According to r2SCAN meta-GGA, LaMgSi (I4/mmm) has a mean surface energy of the equilibrium shape of 0.81 J/m², a share of the equilibrium shape on its main form of face of 37 %, a flatness of the equilibrium shape of 1.52, an elongation of the equilibrium shape of 1 and a formation energy of a 5 nm particle of -0.403 eV per atom.
At the r²SCAN+rVV10 level, LiPO3 (Cc, No. 9) shows a mean surface energy of the equilibrium shape of 0.73 J/m², a share of the equilibrium shape on its main form of face of 26 %, a flatness of the equilibrium shape of 1.19, an elongation of the equilibrium shape of 1.43, a sphericity of the equilibrium shape of 0.88 and a formation energy of a 5 nm particle of -2.373 eV per atom.
At the r2SCAN meta-GGA level, V4Dy3LaO16 (P-4m2, No. 115) shows a mean surface energy of the equilibrium shape of 0.74 J/m², a share of the equilibrium shape on its main form of face of 67 %, a flatness of the equilibrium shape of 1, an elongation of the equilibrium shape of 1.74, a sphericity of the equilibrium shape of 0.84 and a formation energy of a 5 nm particle of -3.203 eV per atom.
According to r2SCAN meta-GGA, NdPS (Pnma, No. 62) has a mean surface energy of the equilibrium shape of 0.69 J/m², a share of the equilibrium shape on its main form of face of 36 %, a flatness of the equilibrium shape of 1.18, an elongation of the equilibrium shape of 1.5, a sphericity of the equilibrium shape of 0.85 and a formation energy of a 5 nm particle of -1.674 eV per atom.
At the r2SCAN meta-GGA level, TmAsS (Pnma, No. 62) shows a mean surface energy of the equilibrium shape of 0.73 J/m², a flatness of the equilibrium shape of 1.13 and a formation energy of a 5 nm particle of -1.651 eV per atom.
According to r2SCAN meta-GGA, BaCN2 (I4/mcm) has a mean surface energy of the equilibrium shape of 0.54 J/m², a share of the equilibrium shape on its main form of face of 68 %, a flatness of the equilibrium shape of 1.29, an elongation of the equilibrium shape of 1, a sphericity of the equilibrium shape of 0.91 and a formation energy of a 5 nm particle of -0.868 eV per atom.
At the r2SCAN meta-GGA level, Be2BaN2 (I4/mcm, No. 140) shows a mean surface energy of the equilibrium shape of 1.04 J/m², a share of the equilibrium shape on its main form of face of 42 %, a flatness of the equilibrium shape of 1.37, an elongation of the equilibrium shape of 1, a sphericity of the equilibrium shape of 0.94 and a formation energy of a 5 nm particle of -1.037 eV per atom.
At the r2SCAN meta-GGA level, VKN2 (P4/nmm, No. 129) shows a mean surface energy of the equilibrium shape of 0.38 J/m², a share of the equilibrium shape on its main form of face of 74 %, a flatness of the equilibrium shape of 5.02, an elongation of the equilibrium shape of 1, a sphericity of the equilibrium shape of 0.60 and a formation energy of a 5 nm particle of -0.838 eV per atom.